First-principles data

Q: What does r2SCAN give for Ta2Ru (space group I4/mmm, #139)?
A: The unit-cell parameter a is 3.185 Å, the unit-cell parameter c is 9.779 Å, the crystallographic density Dx is 15.50 g cm⁻³ and the average nearest-neighbour interatomic distance is 2.759 Å.

Task: estimate the r2SCAN result for ordered GaP0.75As0.25 (space group P3m1, #156) (biaxial ε∥ = +0.5%, (11-20) plane).
Answer: unit-cell parameter a 3.892 Å, unit-cell parameter c 12.86 Å, crystallographic density Dx 4.413 g cm⁻³, average nearest-neighbour interatomic distance 2.380 Å, minimum first-shell coordination distance d_min of P 2.374 Å and first-shell P bond distance (max.) 2.382 Å